First-principles data

With v2-sregTM, we obtain for Zr_Cd in wurtzite cadmium telluride (P6_3mc, hexagonal) (1 in 18) (remark: doubtful: the moment doesn't fit the electron count, so bands are partly filled on this k-mesh) a net magnetic moment of the simulation cell (spin only) of 1.758 μB and a max. atomic spin moment m_s of 0.998 μB.
Calculations on F_O in ilmenite nickel titanate (1 in 24) with LDA+U (remark: not the ground state) yield a net magnetic moment of the simulation cell (spin only) of 15 μB and a max. atomic spin moment m_s of 1.664 μB.
With PBEsol, we obtain for a neutral N vacancy in Y2NCl3 (Pbcn) (24-atom cell) a net magnetic moment of the simulation cell (spin only) of 1 μB and a max. atomic spin moment m_s of 0.093 μB.
With PBEsol, we obtain for Si_Pt in L12-ordered Fe3Pt (1 in 8) (remark: doubtful) a net magnetic moment of the simulation cell (spin only) of 61.2 μB.
With EV93, we obtain for Li_Y^0 in LiYS2 (I4_1/amd, tetragonal) (32-atom cell) (remark: doubtful: the moment doesn't fit the electron count, so bands are partly filled on this k-mesh) a net magnetic moment of the simulation cell (spin only) of 0.960 μB and a max. atomic spin moment m_s of 0.085 μB.
With PBEsol, we obtain for V_Ga^0 (4-fold site) in ScInGa2O6 (Cm, monoclinic) (30-atom cell) a net magnetic moment of the simulation cell (spin only) of 3 μB and a max. atomic spin moment m_s of 0.682 μB.
Calculations on Bi_S (site 2 of 3) in titanium trisulfide (TiS3) (P2_1/m, monoclinic) (1 in 24) with rev-vdW-DF2 (remark: doubtful: the moment doesn't fit the electron count, so bands are partly filled on this k-mesh) yield a net magnetic moment of the simulation cell (spin only) of 0.582 μB and a max. atomic spin moment m_s of 0.093 μB.
With PBEsol, we obtain for Mn_Te in tellurium trioxide (TeO3) (R-3c, rhombohedral) (12.5% Mn) a net magnetic moment of the simulation cell (spin only) of 1 μB and a max. atomic spin moment m_s of 1.123 μB.